[PET-OMAD-S+D3(BJ) (machine-learned potential)] GaAg2BTeSe3 (#1): isotropic aggregate VS = 1.817 km s⁻¹, Debye temperature from elastic constants = 218.5 K
[Stillinger-Weber (force field)] Cd2ZnHgTe4 (#25): isotropic aggregate VS = 1.700 km s⁻¹, Debye temperature from elastic constants = 177.8 K